At the r2SCAN-D4//PBE0-D3(BJ) level, the gas-phase reaction SbH2(iBu) → SbH + isobutane (remark: not checked against measurements) shows a ΔH(298 K) of reaction of 58.7 kJ mol⁻¹.

At the RPBE//PBE0-D3(BJ) level, the gas-phase reaction HfCl3 → HfCl2 + Cl (remark: not checked against measurements) shows an enthalpy change for the reaction at 298 K of 482.5 kJ mol⁻¹.

According to ωB97M-V//PBE0-D3(BJ), the gas-phase reaction Mo(NtBu)2(OiPr)2 → Mo(NtBu)2(OH)(OiPr) + propene (remark: not checked against measurements) has a ΔH(298 K) of reaction of 71.7 kJ mol⁻¹, a free energy change ΔG for the reaction at 298 K, 1 bar of 14 kJ mol⁻¹, a free energy change ΔG for the reaction at 500 K, 1 bar of -27 kJ mol⁻¹ and a free energy change ΔG for the reaction at 700 K, 1 bar of -69 kJ mol⁻¹.

At the ωB97M(2)//PBE0-D3(BJ) level, the gas-phase reaction Sb(iPr)3 → SbH(iPr)2 + propene (remark: not checked against measurements) shows a ΔH(298 K) of reaction of 94.8 kJ mol⁻¹.

At the CCSD(T)//PBE0-D3(BJ) level, the gas-phase reaction CH3N(CH3)CH2C(CH3)O → CH3C(CH2)O + N(CH3)2 (remark: not checked against measurements) shows an enthalpy change for the reaction at 298 K of 304.2 kJ mol⁻¹.

At the PBE0-D3(BJ) level, the gas-phase reaction Al(Me-amd)(C2H5)2 → Al(C2H5)2 + Me-amd (Me-amd: N,N'-dimethylacetamidinate) (remark: not checked against measurements) shows an enthalpy change for the reaction at 298 K of 482.9 kJ mol⁻¹ and a reaction entropy change, ΔSr, at 298 K and 1 bar of 199 J/(mol K).

At the r2SCAN-D4//ωB97X-D3(BJ) level, the gas-phase ligand exchange TaF5 + AlCl3 → TaClF4 + AlCl2F (remark: not checked against measurements) shows a molar reaction enthalpy ΔrH at T = 298 K of 6.7 kJ mol⁻¹.

At the PW6B95-D3(BJ)//ωB97X-D3(BJ) level, the gas-phase reaction NH3 + SiF(OSiH3)3 → HF + Si(NH2)(OSiH3)3 (second reactant: a molecular model of a fluoride; surface modeled: silica) (remark: not checked against measurements) shows a molar reaction enthalpy ΔrH at T = 298 K of 84.6 kJ mol⁻¹.

According to ωB97M-V//ωB97X-D3(BJ), the bimolecular gas-phase abstraction step SiH3 + Al(CH3)2Cl → SiH3Cl + Al(CH3)2 has a molar reaction enthalpy ΔrH at T = 298 K of 62.1 kJ mol⁻¹, a reaction free energy ΔG at 100 °C and 1 bar of 63.6 kJ mol⁻¹, a reaction free energy ΔG at 200 °C and 1 bar of 64.0 kJ mol⁻¹, a reaction free energy ΔG at 300 °C and 1 bar of 64.4 kJ mol⁻¹ and a reaction free energy ΔG at 400 °C and 1 bar of 64.8 kJ mol⁻¹.

At the r2SCAN-D4//PBE0-D3(BJ) level, the gas-phase reaction Al(CH2CHCH2)(N(CH3)2)2 → Al(N(CH3)2) + CH3N(CH3)CH2CHCH2 (remark: not checked against measurements) shows an enthalpy change for the reaction at 298 K of 230.8 kJ mol⁻¹.

At the PBE0-D3(BJ)//ωB97X-D3(BJ) level, the gas-phase reaction HfCl4 + SiH(NH2)3 → HfHCl3 + SiCl(NH2)3 (second reactant: a molecular model of a hydride on nitride; surface modeled: silicon nitride) (remark: not checked against measurements; the pair has a much lower bound form, so the molecule may stay on the site instead) shows a molar reaction enthalpy ΔrH at T = 298 K of 82.7 kJ mol⁻¹.

According to RPBE//PBE0-D3(BJ), the gas-phase reaction Al(N(CH3)2)2(EtCp) → Al(cyclo[C(CHCH3)CHCHCHCH])(N(CH3)2) + HN(CH3)2 (remark: not checked against measurements) has an enthalpy change for the reaction at 298 K of 148.0 kJ mol⁻¹.

At the r2SCAN-D4//PBE0-D3(BJ) level, the gas-phase reaction SiH3N(CH3)2 → SiH2N(CH3)2 + H (remark: not checked against measurements) shows an enthalpy change for the reaction at 298 K of 351.1 kJ mol⁻¹.

At the ωB97M-V//ωB97X-D3(BJ) level, the gas-phase oxidative addition Ir(EtCp) + SiH2Cl2 → Ir(SiH2Cl)(EtCp)Cl (remark: this method missed its lab check on transition metals' reaction enthalpies; strong spin-orbit coupling is left out) shows a molar reaction enthalpy ΔrH at T = 298 K of -316.7 kJ mol⁻¹, a reaction free energy ΔG at 100 °C and 1 bar of -243.6 kJ mol⁻¹, a reaction free energy ΔG at 200 °C and 1 bar of -223.0 kJ mol⁻¹, a reaction free energy ΔG at 300 °C and 1 bar of -202.3 kJ mol⁻¹ and a reaction free energy ΔG at 400 °C and 1 bar of -181.7 kJ mol⁻¹.

According to ωB97M-V//ωB97X-D3(BJ), the gas-phase reaction Si(CH3)3(N(CH3)2) + Si(CH3)(OSiH3)3 → Si(CH3)4 + Si(OSiH3)3(N(CH3)2) (second reactant: a molecular model of a methyl; surface modeled: a low-k organosilicate) (remark: not checked against measurements) has a molar reaction enthalpy ΔrH at T = 298 K of -7.5 kJ mol⁻¹, a reaction free energy ΔG at 100 °C and 1 bar of -4.0 kJ mol⁻¹, a reaction free energy ΔG at 200 °C and 1 bar of -2.9 kJ mol⁻¹, a reaction free energy ΔG at 300 °C and 1 bar of -1.7 kJ mol⁻¹ and a reaction free energy ΔG at 400 °C and 1 bar of -0.5 kJ mol⁻¹.

According to ωB97M-V//PBE0-D3(BJ), the gas-phase reaction PtO2 → PtO + O (remark: not checked against measurements) has an enthalpy change for the reaction at 298 K of 416.7 kJ mol⁻¹.

At the rev-vdW-DF2//PBE0-D3(BJ) level, the gas-phase reaction Hf(CH3O)(MeCp)2(CH3) → Hf(cyclo[C(CH2)CHCHCHCH])(MeCp)(CH3) + CH3OH (remark: not checked against measurements) shows an enthalpy change for the reaction at 298 K of 225.1 kJ mol⁻¹.

At the ωB97M-V//ωB97X-D3(BJ) level, the gas-phase ligand exchange MoO2I2 + SiH2Cl2 → MoO2ClI + SiH2ClI (remark: not checked against measurements) shows a molar reaction enthalpy ΔrH at T = 298 K of 16.9 kJ mol⁻¹, a reaction free energy ΔG at 100 °C and 1 bar of 11.4 kJ mol⁻¹, a reaction free energy ΔG at 200 °C and 1 bar of 9.8 kJ mol⁻¹, a reaction free energy ΔG at 300 °C and 1 bar of 8.2 kJ mol⁻¹ and a reaction free energy ΔG at 400 °C and 1 bar of 6.5 kJ mol⁻¹.

According to r2SCAN-D4//ωB97X-D3(BJ), the gas-phase reaction SiCl(CH3)3 + cyclo[OSiH2OSiH2OSiH2] → Si(CH3)3(OSiH2OSiH2OSiH2Cl) (second reactant: a molecular model of a siloxane ring of three Si; surface modeled: silica) (remark: not checked against measurements) has a molar reaction enthalpy ΔrH at T = 298 K of -22.6 kJ mol⁻¹.

At the CCSD(T)//ωB97X-D3(BJ) level, the homogeneous gas reaction in which AlCl3 and Si2H6 swap ligands to yield AlHCl2 and SiH3SiH2Cl (remark: not checked against measurements) shows a molar reaction enthalpy ΔrH at T = 298 K of 63.1 kJ mol⁻¹.

According to PBE0-D3(BJ), the gas-phase reaction Mg(NHtBu)2 → Mg(NH2)(NHtBu) + Me2C=CH2 (remark: not checked against measurements) has a ΔH(298 K) of reaction of 69.6 kJ mol⁻¹ and a ΔS(298 K, 1 bar) for the reaction of 193 J/(mol K).

At the ωB97M-V//ωB97X-D3(BJ) level, the gas-phase ligand exchange MoO2Cl2 + Al(N(CH3)2)3 → MoO2(N(CH3)2)Cl + Al(N(CH3)2)2Cl (remark: not checked against measurements) shows a molar reaction enthalpy ΔrH at T = 298 K of -72.1 kJ mol⁻¹, a reaction free energy ΔG at 100 °C and 1 bar of -79.8 kJ mol⁻¹, a reaction free energy ΔG at 200 °C and 1 bar of -81.7 kJ mol⁻¹, a reaction free energy ΔG at 300 °C and 1 bar of -83.5 kJ mol⁻¹ and a reaction free energy ΔG at 400 °C and 1 bar of -85.4 kJ mol⁻¹.

At the PBE0-D3(BJ)//ωB97X-D3(BJ) level, the gas-phase reaction NH3 + Si(OH)(OSiH3)3 → H2O + Si(NH2)(OSiH3)3 (second reactant: a molecular model of a lone silanol; surface modeled: silica) (remark: not checked against measurements) shows a molar reaction enthalpy ΔrH at T = 298 K of 39.9 kJ mol⁻¹.

According to ωB97M-V//ωB97X-D3(BJ), the homogeneous gas reaction in which CrO2Cl2 and Zn(C2H5)2 swap ligands to yield CrO2(C2H5)Cl and Zn(C2H5)Cl (remark: not checked against measurements; a species has a lower, rearranged form) has a molar reaction enthalpy ΔrH at T = 298 K of -109.3 kJ mol⁻¹, a reaction free energy ΔG at 100 °C and 1 bar of -111.0 kJ mol⁻¹, a reaction free energy ΔG at 200 °C and 1 bar of -111.6 kJ mol⁻¹, a reaction free energy ΔG at 300 °C and 1 bar of -112.3 kJ mol⁻¹ and a reaction free energy ΔG at 400 °C and 1 bar of -113.0 kJ mol⁻¹.